Task: estimate the r2SCAN result for aluminum (Al) (Fm$\bar{3}$m, cubic) (one-dimensional strain normal to (110), laterally clamped).
Answer: longitudinal modulus (at small strain) 154 GPa